Relaxed structures from a DFT study of interstitial Pd in GaAlAs2 (P-4m2)

They can include metastable forms and reference structures, such as a clean host or a free molecule. Learned potentials proposed many of the starting structures, and made any amorphous part.

A periodic cell (Al24As48Ga24Pd), relaxed in r2SCAN:
97
Lattice="8.0284 0 -11.3381 4.0142 12.0426 -5.6691 8.0284 4.0142 11.3381" pbc="T T T"
Al 10.049 10.016 -14.181
As 10.044 8.016 -12.762
As 10.053 12.022 -12.77
As 14.044 12.043 -12.754
Ga 8.044 8.003 -11.334
Ga 12.04 8.039 -11.331
Ga 12.043 12.052 -11.321
As 8.024 1.992 -9.892
As 8.025 6.027 -9.885
As 12.04 6.035 -9.917
As 8.036 10.008 -9.911
As 12.043 10.044 -9.909
As 16.043 14.055 -9.916
Al 6.017 2 -8.489
Al 10.045 2.003 -8.501
Al 10.044 6.02 -8.494
Al 6.025 10.049 -8.509
Al 10.04 10.039 -8.496
Al 14.049 10.029 -8.502
Al 14.036 14.044 -8.501
As 6.029 4.016 -7.087
As 10.038 4.01 -7.092
As 6.03 8.043 -7.097
As 10.029 8.03 -7.082
As 14.034 8.021 -7.091
As 14.047 12.038 -7.09
As 6.042 12.06 -7.1
As 10.02 12.054 -7.098
Ga 8.036 4.014 -5.669
Ga 12.037 4.017 -5.669
Ga 8.026 8.026 -5.656
Ga 12.033 8.024 -5.663
Ga 8.031 12.036 -5.664
Ga 12.029 12.041 -5.687
Ga 16.05 12.037 -5.668
As 4.004 1.924 -4.34
As 4.007 6.083 -4.297
As 12.039 10.041 -4.251
As 4.025 10.052 -4.25
As 8.013 2.023 -4.24
As 8.009 6.015 -4.245
As 12.033 6.02 -4.238
As 8.03 10.036 -4.238
As 16.052 10.032 -4.249
As 12.06 14.014 -4.216
As 16.064 14.048 -4.244
Al 2.024 2.031 -2.842
Al 6.003 2.049 -2.815
Al 6.012 5.977 -2.807
Al 10.017 6.016 -2.831
Al 14.05 6.016 -2.835
Al 6.024 10.03 -2.827
Al 10.036 10.031 -2.831
Al 14.046 10.032 -2.836
Al 14.065 14.014 -2.82
Pd 4.143 3.937 -2.718
As 1.909 4.022 -1.355
As 10.076 4.009 -1.414
As 14.075 4.01 -1.422
As 5.999 8.019 -1.426
As 10.02 8.023 -1.418
As 14.031 8.025 -1.42
As 10.031 12.042 -1.419
As 14.061 12.022 -1.399
As 6.2 4.024 -1.285
Ga 16.062 15.957 -0.059
Ga 0.026 0.01 -0.01
Ga 4.043 4.018 0.013
Ga 12.079 4.011 0.003
Ga 8.007 8.017 -0.011
Ga 12.024 8.025 -0.001
Ga 8.022 12.046 -0.001
Ga 12.039 12.039 0.002
Ga 8.187 4.008 0.127
Ga 15.974 8.024 0.075
As 4.017 2.002 1.42
As 12.047 6.02 1.427
As 8.018 10.032 1.409
As 12.038 10.034 1.424
As 12.042 14.052 1.422
As 8.048 6.046 1.462
Al 6.018 2.008 2.839
Al 6.014 6.011 2.838
Al 10.023 10.03 2.822
Al 14.039 10.039 2.846
Al 10.028 14.051 2.825
Al 10.054 6.033 2.857
As 10.025 3.998 4.232
As 10.02 12.042 4.233
As 6.024 4.011 4.257
As 10.024 8.041 4.253
Ga 12.039 8.026 5.648
Ga 12.042 12.106 5.622
Ga 8.03 4.021 5.677
Ga 8.013 8.029 5.664
As 8.03 6.034 7.093
Al 10.033 10.016 8.503

A periodic cell (Al12As24Ga12Pd, charge +1, atomic moments summing to 0.6 μB), relaxed in r2SCAN:
49
Lattice="-4.0142 -8.0284 -5.6691 4.0142 -8.0284 5.6691 -8.0284 4.0142 5.6691" pbc="T T T"
Al -2.039 -6.041 -2.854
Al -6.008 -6.034 -2.785
As -1.954 -11.952 -1.46
As -6.025 -8.05 -1.399
As -2.039 -8.05 -1.44
As -6.009 -4.021 -1.398
As -2.038 -4.033 -1.439
Ga -4.093 -11.926 -0.011
Ga -0.03 -8.051 -0.037
Ga -4.017 -8.038 0.006
Ga -8.024 -4.029 -0.006
Ga -4.01 -4.05 0.013
Ga -0.033 -4.04 -0.025
As -0.033 -14.065 1.405
As -0.048 -10.043 1.397
As -8.028 -6.035 1.402
As -4.004 -6.046 1.442
As -0.022 -6.048 1.38
As -8.056 -2.03 1.418
As -0.038 -2.045 1.406
As -4.032 -10.024 1.467
As -4.031 -2.06 1.467
Al -10.063 -5.988 2.748
Al -2.013 -10.071 2.842
Al -6.028 -6.042 2.824
Al -1.984 -6.043 2.848
Al -6.065 -2.027 2.838
Al -2.012 -2.006 2.848
Al -6.053 -10.055 2.852
As 2.065 -8.156 4.207
As -2.047 -8.067 4.236
As -6.024 -8.043 4.239
As -6.056 -4.039 4.23
As -2.06 -4.017 4.236
As -6.025 -12.055 4.258
As -6.05 -0.031 4.251
Pd 1.043 -6.04 5.057
Ga -0.067 -8.185 5.657
Ga -4.035 -8.069 5.659
Ga -8.011 -8.032 5.659
Ga -4.061 -4.037 5.652
Ga -4.033 -0.01 5.657
Ga -8.018 3.978 5.674
As -4.051 -6.051 7.057
As -4.013 -2.03 7.071
As -0.057 -6.038 7.266
Al -6.071 -6.094 8.416
Al -6.027 -2.024 8.408
Al -2.123 -6.041 8.543

A periodic cell (Al12As24Ga12Pd), relaxed in r2SCAN with forces of up to 0.12 eV/Å left:
49
Lattice="-4.0142 -8.0284 -5.6691 4.0142 -8.0284 5.6691 -8.0284 4.0142 5.6691" pbc="T T T"
Al -5.996 -6.036 -2.824
As -6.056 -8.06 -1.454
As -1.978 -12.044 -1.432
As -2.012 -8.043 -1.45
As -6.041 -4.023 -1.431
As -1.996 -4.016 -1.427
Ga -4.037 -8.139 -0.089
Ga -8.024 -8.005 0.015
Ga -8.035 -4.021 0.01
Ga -4.021 -4.018 -0.027
Ga 0 -0.019 0.021
Ga -3.91 -12.043 0.079
Ga -0.109 -8.028 0.098
As -4.022 -6.126 1.306
As -4.027 -1.909 1.305
As 0.012 -14.056 1.417
As -8.002 -6.014 1.435
As -8.01 -2.026 1.435
As -0.012 -2.031 1.429
As -0.002 -10.058 1.459
As -4.011 -10.03 1.459
As -0.027 -5.997 1.455
Al -10.024 -6.034 2.815
Al -5.982 -5.996 2.846
Al -2.063 -5.975 2.84
Pd -4.021 -4.03 2.809
Al -10.025 -2.004 2.833
Al -5.987 -2.031 2.841
Al -2.051 -2.045 2.813
Al -6.032 -10.021 2.861
Al -2.004 -10.03 2.867
As -2.031 -8.001 4.229
As 2.028 -8.012 4.232
As -6.003 -0.015 4.247
As -6.029 -12.039 4.254
As -5.995 -8.011 4.261
As -6.126 -4.011 4.344
As -1.92 -4 4.343
Ga -0.004 -7.921 5.585
Ga -8.006 -8.029 5.668
Ga -4 -8.042 5.7
Ga -4.02 -4.011 5.701
Ga -8.012 -0.008 5.661
As -4 -6.031 7.105
As 0.015 -6.025 7.123
As -4.005 -1.986 7.092
Al -6.004 -6.021 8.515
Al -2.003 -6.025 8.528
Al -6.013 -1.999 8.493

A periodic cell (Al12As24Ga12Pd, charge +2, net moment 2 μB), relaxed in HSE06 with forces of up to 0.13 eV/Å left:
49
Lattice="-4.0142 -8.0284 -5.6691 4.0142 -8.0284 5.6691 -8.0284 4.0142 5.6691" pbc="T T T"
Pd -4.562 -8.053 -3.246
Al -6.054 -6.01 -2.83
As -2.04 -4.028 -1.458
As -2.027 -12.073 -1.443
As -2.015 -8.051 -1.424
As -5.99 -4.035 -1.399
As -6.035 -8.049 -1.257
Ga -3.998 -12.048 0.02
Ga -3.995 -4.05 0.018
Ga -8.006 -4.034 0.004
Ga -3.976 -8.049 0.084
As 0.081 -13.944 1.361
As 0.001 -10.043 1.429
As 0.009 -6.059 1.423
As -7.987 -6.032 1.425
As 0.094 -2.157 1.354
As -7.994 -2.03 1.416
As -4.001 -2.023 1.411
As -3.988 -10.073 1.461
As -3.974 -6.027 1.456
Al -6.01 -10.043 2.834
Al -9.994 -6.052 2.828
Al -5.984 -6.043 2.837
Al -5.997 -2.055 2.818
Al -2.033 -2.063 2.833
Al -9.992 -2.027 2.817
Al -1.987 -10.053 2.854
Al -1.977 -6.042 2.851
As -5.984 -12.063 4.241
As 1.989 -8.053 4.216
As -5.985 -8.05 4.242
As -6.01 -4.04 4.238
As -6.028 -0.022 4.201
As -1.99 -8.048 4.257
As -1.973 -4.036 4.264
Ga -8.063 -0.154 5.549
Ga -8.036 -7.916 5.554
Ga -4.008 -4.038 5.649
Ga -3.989 -8.05 5.675
Ga 0.008 -8.046 5.671
Ga -8.009 -4.039 5.65
Ga -4.142 -0.026 5.728
As -4 -6.036 7.07
As 0.004 -6.042 7.088
As -3.994 -2.051 7.09
Al -5.999 -6.039 8.466
Al -2.012 -6.03 8.48
Al -6.005 -2.027 8.48
Ga -4.016 -4.038 11.219

A periodic cell (Al12As24Ga12Pd, charge +2), relaxed in HSE06 with forces of up to 0.14 eV/Å left:
49
Lattice="-4.0142 -8.0284 -5.6691 4.0142 -8.0284 5.6691 -8.0284 4.0142 5.6691" pbc="T T T"
Pd -4.608 -8.052 -3.251
Al -6.021 -5.953 -2.887
As -2.024 -12.08 -1.429
As -2.019 -8.045 -1.418
As -6.015 -4.04 -1.367
As -2.026 -4.02 -1.448
As -6.017 -8.052 -1.265
Ga -3.997 -12.055 0.017
Ga -8.024 -4.031 0.021
Ga -3.99 -4.045 0.003
Ga -3.967 -8.048 0.082
As 0.043 -13.89 1.415
As 0.004 -10.069 1.424
As -8.01 -6.031 1.444
As 0.01 -6.031 1.427
As 0.053 -2.211 1.418
As -8.01 -2.023 1.426
As -4.01 -2.037 1.407
As -3.992 -10.083 1.461
As -3.982 -6.014 1.452
Al -6.007 -10.058 2.831
Al -1.987 -10.074 2.846
Al -10.009 -6.063 2.84
Al -5.99 -6.032 2.826
Al -1.983 -6.024 2.846
Al -5.997 -2.057 2.809
Al -2.005 -2.12 2.782
Al -10.009 -2.01 2.82
As -1.972 -8.051 4.246
As 1.994 -8.056 4.218
As -5.959 -8.045 4.213
As -5.991 -0.028 4.185
As -6.011 -12.069 4.27
As -6.017 -4.037 4.252
As -1.998 -4.035 4.3
Ga -7.999 -7.947 5.506
Ga -8.016 -0.122 5.503
Ga -8.023 -4.034 5.644
Ga -3.977 -8.053 5.662
Ga 0.019 -8.05 5.671
Ga -4.019 -4.036 5.668
Ga -4.091 -0.018 5.709
As -3.999 -6.045 7.077
As -0.002 -6.041 7.086
As -3.995 -2.043 7.102
Al -5.998 -6.048 8.461
Al -2.004 -6.027 8.477
Al -6.001 -2.02 8.48
Ga -4.026 -4.035 11.24

A periodic cell (Al12As24Ga12Pd, charge +1, net moment 1 μB), relaxed in HSE06:
49
Lattice="-4.0142 -8.0284 -5.6691 4.0142 -8.0284 5.6691 -8.0284 4.0142 5.6691" pbc="T T T"
Al -6.028 -6.053 -2.901
Al -2.018 -10.008 -2.811
As -6.03 -4.019 -1.551
As -6.049 -8.031 -1.467
As -1.936 -4.023 -1.484
As -2.008 -12.033 -1.432
As -2.018 -8.021 -1.396
Ga -3.954 -4.023 -0.158
Ga -8.09 -4.015 -0.134
Ga -0.019 -12.048 0.011
Ga -7.994 -8.024 0.011
Ga -4.064 -8.031 -0.036
Ga -0.024 -8.021 0.042
Ga 0.009 -4.009 0.028
Ga -0.028 -0.01 -0.001
As 0.014 -14.065 1.403
As -4.042 -10.027 1.39
As -0.001 -10.042 1.417
As -8.013 -5.999 1.44
As -4.057 -6.014 1.409
As -0.019 -6.007 1.437
Pd -6.021 -4.012 1.402
As -7.992 -2.021 1.429
As -4.04 -2.017 1.392
As -0.007 -2.002 1.428
Al -6.025 -10.027 2.82
Al -2.027 -10.014 2.772
Al -2.033 -5.984 2.829
Al 1.99 -6.013 2.844
Al -10.029 -2.051 2.823
Al -2.024 -2.034 2.83
Al -6.004 -1.959 2.946
Al -6.023 -6.074 2.954
As -6.083 -12.051 4.196
As -2.034 -8.023 4.19
As 1.992 -8.035 4.235
As -6.018 -8.083 4.297
As -6.024 -4.015 4.334
As -2.025 -4.01 4.253
As -6.005 0.049 4.296
Ga -0.042 -8.026 5.613
Ga -0.005 -4.011 5.648
Ga -3.98 -8.03 5.664
Ga -3.995 -4.005 5.712
As -0.012 -6.036 7.05
As -4.005 -6.036 7.091
As -4.025 -1.99 7.112
Al -6.019 -6.008 8.481
Al -1.997 -6.037 8.48

A periodic cell (Al12As24Ga12Pd), relaxed in HSE06:
49
Lattice="-4.0142 -8.0284 -5.6691 4.0142 -8.0284 5.6691 -8.0284 4.0142 5.6691" pbc="T T T"
Al -2.043 -6.071 -2.858
Al -2.055 -9.981 -2.832
Pd -4.002 -8.028 -2.794
Al -5.992 -6.055 -2.836
As -2.04 -4.05 -1.462
As -2.028 -12.012 -1.447
As -6.011 -4.029 -1.437
As -6.138 -8.03 -1.335
As -1.894 -8.019 -1.322
Ga -4.004 -12.054 0.014
Ga -4.015 -8.024 0.012
Ga -8.018 -4.018 -0.018
Ga -4.017 -4.005 0
As -0.012 -13.97 1.306
As -0.012 -2.088 1.314
As -4.007 -10.04 1.419
As 0.017 -10.045 1.45
As -8.054 -5.993 1.445
As -4.012 -6.008 1.418
As -8.036 -2.023 1.419
As -4 -2.007 1.421
As 0.011 -6.014 1.453
Al -6.009 -10.037 2.832
Al -2.01 -10.04 2.841
Al -6.017 -6.014 2.82
Al -2.017 -6.017 2.844
Al -6.014 -2.018 2.816
Al -1.981 -1.976 2.836
Al 2.012 -6.016 2.862
As -6.012 -12.046 4.229
As -6.001 -8.018 4.223
As -2.012 -8.031 4.245
As 1.987 -8.04 4.231
As -5.99 -4.014 4.24
As -1.98 -4.001 4.237
As -6.035 -0.013 4.221
Ga -8.03 -7.929 5.584
Ga -8.059 -0.1 5.586
Ga -4.012 -8.039 5.679
Ga -0.007 -8.035 5.67
Ga -3.983 -4.013 5.657
Ga -7.907 -4.014 5.76
Ga -4.131 0.004 5.765
As -4.001 -6.022 7.081
As 0.015 -6.035 7.092
As -4.021 -2.029 7.115
Al -5.996 -6.038 8.507
Al -1.995 -6.02 8.494
Ga -4.021 -4.016 11.3

A periodic cell (Al12As24Ga12Pd, charge +4), relaxed in HSE06:
49
Lattice="-4.0142 -8.0284 -5.6691 4.0142 -8.0284 5.6691 -8.0284 4.0142 5.6691" pbc="T T T"
Pd -4.619 -8.037 -3.275
Al -6.1 -5.974 -2.832
As -2.022 -12.062 -1.422
As -1.993 -8.039 -1.396
As -5.99 -4.019 -1.374
As -2.045 -3.997 -1.432
As -5.984 -8.031 -1.242
Ga -4.001 -12.011 0.02
Ga -8.011 -4.011 0.024
Ga -3.998 -4.047 0.032
Ga -3.94 -8.035 0.111
As 0.1 -13.944 1.404
As -7.957 -6.02 1.427
As 0.015 -6.038 1.444
As 0.128 -2.108 1.379
As -7.992 -2.004 1.433
As -4.021 -1.993 1.411
As -3.99 -10.062 1.487
As -0.004 -10.021 1.462
As -3.971 -6.013 1.481
Al -6.019 -10.013 2.845
Al -2.077 -2.058 2.829
Al -6.006 -2.042 2.831
Al -1.992 -10.028 2.868
Al -9.956 -6.037 2.851
Al -5.978 -6.034 2.862
Al -1.971 -6.03 2.857
Al -9.967 -2.013 2.855
As 1.98 -8.023 4.22
As -6.031 0.012 4.212
As -5.98 -12.042 4.265
As -5.99 -8.042 4.281
As -1.999 -8.027 4.278
As -6.008 -4.022 4.253
As -1.967 -4.013 4.274
Ga -8.046 -7.886 5.574
Ga -4.012 -4.022 5.647
Ga -8.071 -0.137 5.564
Ga -3.989 -8.024 5.689
Ga -0.003 -8.02 5.666
Ga -7.993 -4.021 5.659
Ga -4.144 -0.01 5.718
As -4.008 -6.009 7.08
As -0.016 -6.017 7.085
As -3.976 -2.035 7.085
Al -5.999 -6.018 8.472
Al -2.03 -6.004 8.48
Al -5.992 -1.997 8.472
Ga -4.035 -4.01 11.19

A periodic cell (Al12As24Ga12Pd, charge +3, net moment 1 μB), relaxed in HSE06 with forces of up to 0.10 eV/Å left:
49
Lattice="-4.0142 -8.0284 -5.6691 4.0142 -8.0284 5.6691 -8.0284 4.0142 5.6691" pbc="T T T"
Pd -4.615 -8.052 -3.27
Al -6.064 -5.977 -2.863
As -2.026 -12.08 -1.433
As -2.007 -8.053 -1.414
As -6 -4.039 -1.379
As -2.037 -4.021 -1.449
As -6 -8.053 -1.253
Ga -3.999 -12.041 0.015
Ga -3.994 -4.058 0.012
Ga -8.018 -4.033 0.013
Ga -3.953 -8.052 0.095
As 0.079 -13.937 1.394
As -0.001 -10.05 1.438
As -7.982 -6.036 1.427
As 0.012 -6.048 1.428
As 0.093 -2.163 1.387
As -7.997 -2.026 1.422
As -4.013 -2.024 1.402
As -3.991 -10.081 1.472
As -3.973 -6.025 1.463
Al -6.014 -10.043 2.833
Al -9.979 -6.058 2.838
Al -5.983 -6.044 2.837
Al -1.975 -6.04 2.848
Al -6 -2.059 2.813
Al -2.041 -2.098 2.799
Al -9.981 -2.026 2.83
Al -1.989 -10.058 2.854
As -5.98 -8.052 4.245
As 1.987 -8.05 4.214
As -6.012 -4.039 4.242
As -6.016 -0.02 4.195
As -5.993 -12.065 4.255
As -1.99 -8.048 4.261
As -1.981 -4.035 4.28
Ga -8.029 -7.918 5.539
Ga -8.049 -0.147 5.531
Ga -8.006 -4.039 5.645
Ga -4.016 -4.038 5.65
Ga -3.986 -8.049 5.671
Ga 0.007 -8.044 5.661
Ga -4.122 -0.025 5.706
As -4.003 -6.036 7.071
As -0.009 -6.039 7.082
As -3.987 -2.049 7.086
Al -5.997 -6.041 8.461
Al -2.019 -6.026 8.475
Al -5.997 -2.019 8.47
Ga -4.028 -4.034 11.206

A periodic cell (Al12As24Ga12Pd, charge +2), relaxed in HSE06 with forces of up to 0.20 eV/Å left:
49
Lattice="-4.0142 -8.0284 -5.6691 4.0142 -8.0284 5.6691 -8.0284 4.0142 5.6691" pbc="T T T"
Pd -4.134 -8.052 -3.165
Al -2.029 -10.061 -2.864
Al -6.01 -6.012 -2.846
As -2.041 -4.043 -1.457
As -2.044 -12.061 -1.441
As -2.024 -8.051 -1.374
As -6.014 -4.037 -1.384
As -6.016 -8.049 -1.329
Ga -4.005 -12.064 0.025
Ga -8.024 -4.033 0.005
Ga -4 -4.036 0.008
Ga -4.004 -8.05 0.092
As -0.007 -13.87 1.377
As -0.006 -10.066 1.431
As -8.03 -6.027 1.438
As -0.003 -6.034 1.434
As 0.001 -2.232 1.38
As -8.029 -2.033 1.429
As -3.994 -2.025 1.419
As -4.005 -10.083 1.463
As -3.995 -6.014 1.451
Al -6.023 -10.063 2.831
Al -6.008 -6.025 2.818
Al -6.004 -2.052 2.799
Al -1.994 -2.055 2.822
Al -10.056 -2.032 2.791
Al -2.004 -10.069 2.852
Al -2.003 -6.026 2.854
As 1.986 -8.056 4.235
As -5.97 -8.04 4.208
As -6.011 -4.032 4.243
As -5.987 -0.035 4.191
As -6.021 -12.071 4.264
As -1.996 -8.05 4.252
As -1.994 -4.032 4.284
Ga -8.013 -7.914 5.488
Ga -8.022 -0.152 5.487
Ga -3.996 -8.056 5.668
Ga -0.004 -8.048 5.67
Ga -7.99 -4.032 5.661
Ga -4.01 -4.037 5.661
Ga -4.07 -0.017 5.703
As 0.011 -6.051 7.104
As -4.003 -6.045 7.079
As -4.005 -2.042 7.094
Al -6.001 -6.05 8.467
Al -2.007 -6.034 8.479
Al -6.007 -2.019 8.481
Ga -4.031 -4.032 11.259

A periodic cell (Al12As24Ga12Pd, charge +2, net moment 2 μB), relaxed in DD-RSH-CAM with forces of up to 0.12 eV/Å left:
49
Lattice="-4.0142 -8.0284 -5.6691 4.0142 -8.0284 5.6691 -8.0284 4.0142 5.6691" pbc="T T T"
Pd -4.563 -8.053 -3.245
Al -6.052 -6.012 -2.828
As -2.039 -4.029 -1.465
As -2.026 -12.073 -1.449
As -2.017 -8.051 -1.431
As -5.991 -4.033 -1.405
As -6.044 -8.05 -1.265
Ga -3.997 -12.046 0.02
Ga -8.006 -4.036 0.005
Ga -3.994 -4.048 0.016
Ga -3.98 -8.05 0.079
As 0.077 -13.943 1.364
As 0 -10.041 1.433
As 0.01 -6.06 1.431
As -7.986 -6.033 1.435
As 0.089 -2.158 1.356
As -7.993 -2.029 1.42
As -3.998 -2.024 1.42
As -3.988 -10.073 1.468
As -3.973 -6.027 1.457
Al -6.011 -10.044 2.834
Al -9.998 -6.052 2.826
Al -5.981 -6.043 2.837
Al -5.997 -2.056 2.817
Al -2.029 -2.062 2.837
Al -9.993 -2.028 2.814
Al -1.986 -10.052 2.854
Al -1.978 -6.043 2.851
As -5.981 -12.062 4.236
As 1.989 -8.053 4.212
As -5.986 -8.05 4.236
As -6.009 -4.039 4.234
As -6.029 -0.021 4.192
As -1.988 -8.048 4.253
As -1.973 -4.038 4.259
Ga -8.036 -7.918 5.555
Ga -8.011 -4.037 5.648
Ga -4.007 -4.039 5.65
Ga -8.062 -0.154 5.55
Ga -3.989 -8.048 5.674
Ga 0.009 -8.047 5.671
Ga -4.144 -0.025 5.728
As -4 -6.037 7.079
As 0.007 -6.042 7.093
As -3.994 -2.05 7.094
Al -6.001 -6.039 8.467
Al -2.009 -6.029 8.48
Al -6.003 -2.028 8.481
Ga -4.015 -4.037 11.222

A periodic cell (Al12As24Ga12Pd, charge +2), relaxed in DD-RSH-CAM with forces of up to 0.12 eV/Å left:
49
Lattice="-4.0142 -8.0284 -5.6691 4.0142 -8.0284 5.6691 -8.0284 4.0142 5.6691" pbc="T T T"
Pd -4.599 -8.052 -3.246
Al -6.021 -5.969 -2.874
As -2.029 -4.022 -1.456
As -2.026 -12.079 -1.438
As -2.022 -8.045 -1.426
As -6.012 -4.04 -1.377
As -6.032 -8.051 -1.266
Ga -3.996 -12.055 0.018
Ga -8.021 -4.033 0.018
Ga -3.99 -4.043 0.004
Ga -3.974 -8.049 0.077
As 0.047 -13.902 1.407
As 0.003 -10.066 1.429
As 0.008 -6.033 1.433
As 0.057 -2.2 1.409
As -8.008 -2.023 1.429
As -4.005 -2.036 1.419
As -3.99 -10.081 1.467
As -8.007 -6.03 1.452
As -3.98 -6.015 1.456
Al -6.007 -10.057 2.829
Al -1.986 -10.071 2.847
Al -10.011 -6.061 2.836
Al -5.987 -6.032 2.827
Al -1.983 -6.026 2.847
Al -5.997 -2.057 2.809
Al -2.003 -2.105 2.794
Al -10.008 -2.012 2.815
As -1.971 -8.051 4.243
As 1.994 -8.057 4.214
As -5.962 -8.045 4.209
As -6.016 -4.037 4.247
As -5.997 -0.029 4.18
As -6.004 -12.067 4.259
As -1.994 -4.034 4.291
Ga -8.004 -7.949 5.512
Ga -8.022 -0.121 5.509
Ga -8.025 -4.034 5.642
Ga -3.978 -8.051 5.66
Ga 0.02 -8.051 5.673
Ga -4.016 -4.038 5.667
Ga -4.101 -0.018 5.714
As -3.998 -6.045 7.085
As 0.003 -6.042 7.094
As -3.998 -2.045 7.108
Al -6 -6.046 8.461
Al -2.001 -6.027 8.477
Al -6.004 -2.023 8.481
Ga -4.021 -4.036 11.238

A periodic cell (Al12As24Ga12Pd, charge +1, net moment 1 μB), relaxed in DD-RSH-CAM:
49
Lattice="-4.0142 -8.0284 -5.6691 4.0142 -8.0284 5.6691 -8.0284 4.0142 5.6691" pbc="T T T"
Al -6.03 -6.052 -2.9
Al -2.018 -10.008 -2.813
As -6.031 -4.019 -1.552
As -6.047 -8.031 -1.473
As -1.929 -4.024 -1.492
As -2.005 -12.032 -1.438
As -2.02 -8.021 -1.402
Ga -3.949 -4.022 -0.161
Ga -8.096 -4.017 -0.137
Ga -0.02 -12.05 0.014
Ga -7.992 -8.018 0.012
Ga -4.064 -8.031 -0.034
Ga -0.026 -8.018 0.04
Ga 0.009 -4.01 0.031
As 0.015 -14.067 1.413
As -4.041 -10.029 1.397
As -0.001 -10.04 1.419
As -8.011 -5.995 1.448
As -4.06 -6.01 1.411
As -0.02 -6.009 1.445
Pd -6.021 -4.012 1.404
As -7.988 -2.024 1.431
As -4.041 -2.023 1.4
As -0.007 -2 1.431
Al -6.028 -10.028 2.818
Al -2.025 -10.014 2.774
Al -2.036 -5.985 2.828
Al 1.991 -6.013 2.845
Al -10.025 -2.052 2.821
Al -2.023 -2.033 2.828
Al -6.004 -1.956 2.95
Al -6.022 -6.077 2.958
As -6.088 -12.051 4.188
As -2.032 -8.023 4.184
As 1.989 -8.034 4.229
As -2.028 -4.01 4.246
As -6.02 -8.087 4.295
As -6.022 -4.015 4.331
As -6.005 0.052 4.293
Ga -0.042 -8.03 5.616
Ga -0.005 -4.009 5.645
Ga -3.979 -8.031 5.664
Ga 3.983 -8.037 5.667
Ga -3.994 -4.006 5.714
As -4.005 -6.039 7.098
As -0.011 -6.035 7.051
As -4.027 -1.987 7.113
Al -6.02 -6.008 8.481
Al -1.996 -6.036 8.478

A periodic cell (Al12As24Ga12Pd), relaxed in DD-RSH-CAM:
49
Lattice="-4.0142 -8.0284 -5.6691 4.0142 -8.0284 5.6691 -8.0284 4.0142 5.6691" pbc="T T T"
Al -2.041 -6.07 -2.859
Al -2.055 -9.983 -2.832
Pd -4.002 -8.027 -2.795
Al -5.994 -6.054 -2.837
As -2.026 -12.013 -1.452
As -2.038 -4.05 -1.467
As -6.013 -4.029 -1.443
As -6.138 -8.03 -1.34
As -1.893 -8.019 -1.329
Ga -4.004 -12.052 0.014
Ga -4.015 -8.026 0.01
Ga -8.018 -4.02 -0.017
Ga -4.016 -4.003 -0.002
As -0.012 -13.968 1.313
As -0.012 -2.089 1.32
As -4.007 -10.041 1.427
As -4.012 -6.007 1.42
As -8.036 -2.022 1.421
As -4.001 -2.009 1.429
As 0.017 -10.043 1.453
As -8.053 -5.996 1.454
As 0.01 -6.014 1.462
Al -6.011 -10.038 2.833
Al -2.009 -10.039 2.841
Al -6.015 -6.013 2.821
Al -2.019 -6.018 2.844
Al -6.016 -2.019 2.817
Al -1.982 -1.977 2.836
Al 2.014 -6.017 2.862
As -6.012 -12.046 4.226
As -6.002 -8.018 4.216
As -2.011 -8.031 4.24
As 1.986 -8.04 4.225
As -5.989 -4.014 4.235
As -1.982 -4.002 4.232
As -6.036 -0.013 4.214
Ga -8.029 -7.93 5.585
Ga -8.058 -0.101 5.588
Ga -4.013 -8.037 5.677
Ga -0.006 -8.037 5.672
Ga -3.982 -4.014 5.658
Ga -7.908 -4.011 5.759
Ga -4.13 0.005 5.762
As -4.001 -6.023 7.088
As 0.015 -6.034 7.095
As -4.021 -2.028 7.118
Al -5.997 -6.038 8.507
Al -1.994 -6.019 8.495
Ga -4.022 -4.015 11.302

A periodic cell (Al12As24Ga12Pd, charge +4), relaxed in DD-RSH-CAM with forces of up to 0.11 eV/Å left:
49
Lattice="-4.0142 -8.0284 -5.6691 4.0142 -8.0284 5.6691 -8.0284 4.0142 5.6691" pbc="T T T"
Pd -4.621 -8.037 -3.275
Al -6.094 -5.976 -2.83
As -2.021 -12.062 -1.43
As -1.996 -8.039 -1.403
As -5.991 -4.018 -1.38
As -2.044 -3.998 -1.439
As -5.994 -8.031 -1.25
Ga -3.999 -12.01 0.02
Ga -8.011 -4.013 0.025
Ga -3.997 -4.045 0.031
Ga -3.947 -8.036 0.106
As 0.096 -13.94 1.408
As -7.956 -6.022 1.438
As 0.123 -2.112 1.381
As -7.993 -2.002 1.438
As -4.016 -1.993 1.42
As -3.99 -10.062 1.495
As -0.005 -10.02 1.466
As -3.97 -6.013 1.484
As 0.016 -6.038 1.452
Al -6.02 -10.014 2.846
Al -9.962 -6.037 2.848
Al -2.069 -2.056 2.832
Al -6.005 -2.043 2.83
Al -1.992 -10.028 2.87
Al -5.976 -6.034 2.862
Al -1.972 -6.031 2.857
Al -9.972 -2.013 2.852
As 1.981 -8.023 4.216
As -6.007 -4.022 4.248
As -6.031 0.012 4.203
As -5.978 -12.041 4.26
As -5.991 -8.042 4.275
As -1.998 -8.026 4.274
As -1.965 -4.014 4.267
Ga -8.047 -7.888 5.575
Ga -4.01 -4.024 5.646
Ga -8.069 -0.136 5.563
Ga -3.99 -8.023 5.688
Ga -0.001 -8.021 5.667
Ga -7.996 -4.019 5.657
Ga -4.145 -0.008 5.717
As -4.008 -6.01 7.088
As -0.012 -6.016 7.092
As -3.976 -2.034 7.088
Al -6.001 -6.018 8.474
Al -2.027 -6.002 8.481
Al -5.99 -1.999 8.473
Ga -4.033 -4.009 11.196
